A Cl atom (bonded to W, and to Ir of the surface; Cl-W 2.82 Å, Cl-surface Ir 2.34 Å) of intact adsorbed WOCl4 on (2×2)-O_fcc/Ir(111) at θ_O = 0.25 (coverage 0.98 per nm²) was studied in PBEsol ΔSCF on r2SCAN+rVV10 geometries (remark: not checked against measurements; partly dissociated, with a bond stretched by over 18%; at best metastable, as a reacted form is lower; a bond of the surface opens), where its BE(Cl 2p3/2) + Φ(adsorbate-free surface) − BE(Cl 2p3/2, Cl bonded to W in WOCl4 gas) equals -2.71 eV.
A Cl atom (in Cl2Si; bonded to Si, and to Al of the surface; Cl-Si 2.35 Å, Cl-surface Al 2.28 Å) of the adsorbed product of the step SiCl3* → SiCl2* + Cl* (earlier: Si2Cl6 dissociates at its bond to SiCl3; SiCl3 = trichlorosilyl) on clean α-Al2O3(0001) (coverage 0.73 per nm²) was studied in PBEsol ΔSCF on r2SCAN+rVV10 geometries (remark: not checked against measurements; the product may have lower forms), where its Cl 2p3/2 core-electron binding energy shift (ΔCEBE) relative to Cl bound to Si in an isolated Si2Cl6 molecule equals -1.24 eV.
Within PBEsol ΔSCF on r2SCAN+rVV10 geometries, a Cl atom (in CH3AlCl2; bonded to Al, and to Ti of the surface; one of 2 alike) of reacted AlMeCl2 (inserted into a surface bond) on TiSi2(001) (Strukturbericht C54, clean surface) (coverage 0.64 per nm²) (remark: not checked against measurements; the thin slab distorts; the surface is metastable, as it has a lower form; other products may be lower) is found to have a core-level Cl 2p3/2 binding-energy shift (relative to Cl bonded to Al in gaseous AlMeCl2, after adding the adsorbate-free surface's work function) of -2.85 eV.
A Cl atom (bonded to Si; one of 3 alike) of intact adsorbed SiCl4 on amorphous HfO2 with 6.7 F per nm² (coverage 0.84 per nm²) was studied in HSE06 ΔSCF on r2SCAN+rVV10 geometries (remark: not checked against measurements; one small patch, and a learned potential made the glass; the surface is metastable, as it has a lower form; at best metastable, as a reacted form is lower), where its Cl 2p3/2 core-electron binding energy shift (ΔCEBE) relative to Cl bound to Si in an isolated SiCl4 molecule equals -0.04 eV.
Within PBEsol ΔSCF on r2SCAN+rVV10 geometries, a Cl atom (bonded to Hf, and to Cu of the surface; one of 4 alike) of intact adsorbed HfCl4 on bare Cu(100) (coverage 0.99 per nm²) (remark: not checked against measurements) is found to have a BE(Cl 2p3/2) + Φ(adsorbate-free surface) − BE(Cl 2p3/2, Cl bonded to Hf in HfCl4 gas) of -2.72 eV.
Within RPBE ΔSCF on r2SCAN+rVV10 geometries, a Cl atom (bonded to Ta) of intact adsorbed TaCl5 on bare NiAl(110) (coverage 1.08 per nm²) (remark: not checked against measurements; a charge-transfer final state, so the main line may lie higher) is found to have a ΔE_B(Cl 2p3/2) + Φ(adsorbate-free surface), relative to the average over 5 Cl bonded to Ta in gaseous TaCl5 of -3.51 eV.
A Cl atom (bonded to 2 In of the surface) of reacted SiMe3Cl (split into C3H9FSi (with F from the slab, with no bond to the surface) and Cl (on In)) on fluorinated bixbyite-type In2O3(111) with 3.4 F atoms/nm² in bridge sites (coverage 0.56 per nm²) was studied in PBEsol ΔSCF on r2SCAN+rVV10 geometries (remark: not checked against measurements; other products may be lower), where its Cl 2p3/2 binding energy shift relative to Cl bonded to Si in gas-phase trimethylchlorosilane equals -1.24 eV.
Within RPBE ΔSCF on r2SCAN+rVV10 geometries, a Cl atom (in Cl2Ti; bonded to Ti, and to Co of the surface; one of 2 alike) of the adsorbed product of the step TiCl3* → TiCl2* + Cl* (earlier: TiCl4 dissociates at its bond to Cl) on Co(0001) (clean surface) (coverage 1.19 per nm²) (remark: not checked against measurements; the product may have lower forms) is found to have a BE(Cl 2p3/2) + Φ(adsorbate-free surface) − BE(Cl 2p3/2, Cl bonded to Ti in TiCl4 gas) of -2.61 eV.
Within HSE06 ΔSCF on r2SCAN+rVV10 geometries, a Cl atom (bonded to Al of the surface; accepting an H bond from N) of reacted BCl3 (split into BCl2F (with F from the slab, with no bond to the surface) and Cl (on Al)) on AlN(10-10), with one F on each top Al and one H on each top N (coverage 1.08 per nm²) (remark: not checked against measurements; other products may be lower) is found to have a Cl 2p3/2 core-electron binding energy shift (ΔCEBE) relative to Cl bound to B in an isolated BCl3 molecule of -1.77 eV.
Within RPBE ΔSCF on r2SCAN+rVV10 geometries, a Cl atom (bonded to Si, and to Ti of the surface; one of 2 alike) of intact adsorbed SiMe2Cl2 on pristine TiN(100) (coverage 0.86 per nm²) (remark: not checked against measurements; partly dissociated, with a bond stretched by over 18%; at best metastable, as a reacted form is lower) is found to have a core-level Cl 2p3/2 binding-energy shift (relative to Cl bonded to Si in gaseous SiMe2Cl2, after adding the adsorbate-free surface's work function) of -3.86 eV.
Within r2SCAN ΔSCF on r2SCAN+rVV10 geometries, a Cl atom (bonded to 3 Rh of the surface) of reacted SiHCl3 (split into Cl2Si (on Rh), H (on Rh) and Cl (on Rh)) on Rh(111) (clean surface) (coverage 1.01 per nm²) (remark: not checked against measurements; other products may be lower) is found to have a BE(Cl 2p3/2) + Φ(adsorbate-free surface) − BE(Cl 2p3/2, Cl bonded to Si in SiHCl3 gas) of -2.87 eV, a Cl 2p3/2 BE shift, initial-state part (adsorbate-free surface WF added, reference: Cl bonded to Si in gas-phase SiHCl3) of 0.78 eV and a Cl 2p3/2 BE shift due to final-state effects, referenced to Cl bound to Si in SiHCl3 vapor (WF of the adsorbate-free surface added to the BE) of -3.65 eV.
A Cl atom (bonded to Ta of the surface) of reacted SiH3Cl (split into SiH2 (on N and Ta), H (on Ta) and Cl (on Ta)) on clean, distorted cubic TaN(100) surface (coverage 0.65 per nm²) was studied in RPBE ΔSCF on r2SCAN+rVV10 geometries (remark: not checked against measurements; the thin slab distorts; the surface is metastable, as it has a lower form; the slab is probably too thin, so it may be 0.4 eV off; other products may be lower), where its BE(Cl 2p3/2) + Φ(adsorbate-free surface) − BE(Cl 2p3/2, Cl bonded to Si in SiH3Cl gas) equals -4.61 eV.
A Cl atom (in Cl3Si; bonded to Si, and to Pd of the surface) of reacted SiCl4 (split into Cl3Si (on Pd) and Cl (on Pd)) on Pd(111) (clean surface) (coverage 0.95 per nm²) was studied in PBEsol ΔSCF on r2SCAN+rVV10 geometries (remark: not checked against measurements; other products may be lower), where its BE(Cl 2p3/2) + Φ(adsorbate-free surface) − BE(Cl 2p3/2, Cl bonded to Si in SiCl4 gas) equals -3.04 eV.
Within r2SCAN ΔSCF on r2SCAN+rVV10 geometries, a Cl atom (in Cl4W; bonded to W, and to 2 Mo of the surface) of reacted WCl5 (split into Cl4W (on Mo and O) and Cl (on Mo)) on (110) surface of molybdenum with a 2×1 superstructure of oxygen in threefold hollows at half-monolayer coverage (coverage 0.89 per nm²) (remark: not checked against measurements; other products may be lower) is found to have a BE(Cl 2p3/2) + Φ(adsorbate-free surface) − BE(Cl 2p3/2, Cl bonded to H in HCl gas) of -3.29 eV, a Cl 2p3/2 BE shift, initial-state part (adsorbate-free surface WF added, reference: Cl bonded to H in gas-phase HCl) of 0.98 eV and a Cl 2p3/2 BE shift due to final-state effects, referenced to Cl bound to H in HCl vapor (WF of the adsorbate-free surface added to the BE) of -4.27 eV.
Within RPBE ΔSCF on r2SCAN+rVV10 geometries, a Cl atom (bonded to Mo) of intact adsorbed MoCl5 on CoSi2(111) (bare, Si-Co-Si termination) (coverage 0.91 per nm²) (remark: not checked against measurements; at best metastable, as a reacted form is lower; a charge-transfer final state, so the main line may lie higher) is found to have a BE(Cl 2p3/2) + Φ(adsorbate-free surface) − BE(Cl 2p3/2, Cl bonded to H in HCl gas) of -5.02 eV.
A Cl atom (bonded to 3 Pt of the surface) of the adsorbed product of the step SiCl4 → SiCl3* + Cl* on Pt(111) (clean surface) (coverage 0.94 per nm²) was studied in PBEsol ΔSCF on r2SCAN+rVV10 geometries (remark: not checked against measurements; the program warned about the relaxation's electronic state; the product may have lower forms), where its BE(Cl 2p3/2) + Φ(adsorbate-free surface) − BE(Cl 2p3/2, Cl bonded to Si in SiCl4 gas) equals -2.29 eV.